Calculated properties

formula	space group	method	remark	enthalpy of formation [eV atom⁻¹]	experimental value
Y2CuGa	Fm-3m	LDA	-	-0.45	-
LaIr3Zn2	P6/mmm	r2SCAN	-	-0.51	-
KCd2GaSe4	I-4	r2SCAN+rVV10	doubtful: it includes the strain energy of another functional's geometry	-0.76	-
WNb2S2Se4	P3m1	r2SCAN+rVV10	-	-0.84	-
CdZn3O4	R3m	SevenNet-l3i5 (machine-learned potential)	-	-1.29	-
MgHgS2	P3m1	LDA	-	-0.89	-
Ru2TiCN2	I4/mmm	LAK	doubtful: it includes the strain energy of another functional's geometry	0.04	-
BeCuGaTe3	Cm	PBEsol+D3(BJ)	-	-0.20	-
Zn7S4Te3	R3m	PBEsol	-	-0.57	-
In2GaBP4	Pmm2	optB88-vdW	doubtful: it includes the strain energy of another functional's geometry	-0.12	-
CdIn2Te2Se2	C2	WC	doubtful: it includes the strain energy of another functional's geometry	-0.41	-
VCl3 (vanadium trichloride)	R-3c	HSE06	-	-1.58	VCl3 (R-3): formation enthalpy = -580.7 kJ/mol, or -1.505 eV/atom (298 K)